Computed values

When FrCsAt2 [P4/mmm, No. 123] is calculated with DFT-PBEsol, the mean electron mass is 0.20 m_e.
When Y2ZnTiO6 [R-3, No. 148] is calculated with DFT (LDA) (remark: doubtful), the mean electron mass is 2.43 m_e.
We ran DFT-PBEsol on NaLiH2S2 [C2] and found that its mean electron mass is 0.44 m_e.
We ran BEEF-vdW on MgThBr6 [P-31m, No. 162] (remark: doubtful) and found that its mean electron mass is 8.96 m_e.
We ran r2SCAN+rVV10 on FrMnBr2Cl [Cmcm] (remark: not the ground state) and found that its mean electron mass is 1.46 m_e.
We ran DFT-r2SCAN on Ti2Si3C5 [P3m1, No. 156] and found that its mean electron mass is 0.67 m_e.
We ran TASK on InAl2P2Bi [Cm] and found that its mean electron mass is 0.37 m_e.
When GaAl2B2N5 [Imm2, No. 44] is calculated with DFT-r2SCAN, the mean electron mass is 0.49 m_e.